Simulation summary

compound  space group  theory  remark  formation energy referenced to the P42/mnm phases of NaBr and NaCl [meV per atom]
Na2BrCl  Cmmm, #65  AM05  doubtful: the cell and its end members may not have kept one structure  1.331